Cr2Rh4Ga2Al5 (R-3m, No. 166) by DFT-r2SCAN → ΔH_f -0.73 eV/atom
TlSe-type InGaSe2 by r2SCAN+rVV10 → mean atomic volume 25.3 Å3/atom